trigonal CdCo₇O₈ in P3m1 | MACE-MPA-0 (machine-learned potential) (remark: not the ground state) | bulk elastic modulus 148 GPa
tetragonal Ag₄Al₃Ca₂Mg in P-4m2, on the lattice of Ca2MgAg4Ga3 | DFT-PBEsol | bulk elastic modulus 62 GPa
InAl4P4As in I-4 | DFT-PBEsol | bulk elastic modulus 80 GPa
cubic MnS in Fm-3m | DFT-PBEsol (remark: not the ground state) | bulk elastic modulus 61 GPa; vs lab value: bulk modulus 72 GPa (alabandite, powder, isothermal, static compression)
Pd3Cu2 in R-3m | EAM (force field) | bulk elastic modulus 167 GPa
tetragonal Co₂Fe₆MnNi in I4mm, I4mm order with 71% unlike pairs | PET-OMat-S (machine-learned potential) | bulk elastic modulus 173 GPa
orthorhombic GePd₂SiV₂ in Pmc2₁, on the lattice of Ta2Pd2GeSi | DFT-PBEsol | bulk elastic modulus 128 GPa
monoclinic Mg₂O₈Ti₃ in C2/m | DFT-r2SCAN | bulk elastic modulus 157 GPa
hexagonal Ag₃Ca₃P₂Sb in P-6 | PET-MAD-S 1.6 (machine-learned potential) | bulk elastic modulus 62 GPa
orthorhombic GaHfRh in Pnma | DFT-PBEsol | bulk elastic modulus 167 GPa
monoclinic AmCl₂ in P2₁/c | DFT-PBEsol | bulk elastic modulus 23 GPa
Co6CuNi5 in Immm | EAM (force field) | bulk elastic modulus 176 GPa
MgAl2GeO6 in R3 | DFT-PBEsol | bulk elastic modulus 213 GPa
monoclinic C₄Ge₂Si₃Sn₃ in Cm | MACE-MPA-0 (machine-learned potential) | bulk elastic modulus 99 GPa
MnFeCd in Pnma | DFT-r2SCAN | bulk elastic modulus 96 GPa
monoclinic As₂Ba₂CaCd₂MgSb₂ in Cm | PET-MAD-S 1.6 (machine-learned potential) | bulk elastic modulus 41 GPa
tetragonal AgIn₂PSe₂ in I-4m2 | PET-OMat-S (machine-learned potential) | bulk elastic modulus 48 GPa
rhombohedral InNb₃Ru₄ in R-3m | DFT-PBEsol | bulk elastic modulus 234 GPa
tetragonal HgLi₈ in I4/mmm | PET-OMat-S (machine-learned potential) | bulk elastic modulus 17 GPa
pyrite-type CoPS | DFT-r2SCAN | bulk elastic modulus 159 GPa
hexagonal N₂Zn₃ in P6₃/mmc | PET-OMAD-S (machine-learned potential) | bulk elastic modulus 147 GPa
tetragonal Al₅RhTa in P4/mmm, on the lattice of ZrRhAl5 | PET-OMAD-S (machine-learned potential) | bulk elastic modulus 107 GPa
rhombohedral Hg₂Mg₃SSe₄ in R3m | PET-MAD-S 1.6 (machine-learned potential) | bulk elastic modulus 48 GPa
monoclinic CrMo₃V₈ in C2/m | MACE-MPA-0 (machine-learned potential) | bulk elastic modulus 223 GPa